Computed values

According to DFT (r2SCAN), CoNi2InB (P4/mmm) has a magnetic moment per atom of 0.0 μ_B/atom. At the DFT (r2SCAN) level, MgNi2As2 (C2/m) shows a NN Ni–As separation of 2.32 Å and a NN Mg–As separation of 2.86 Å.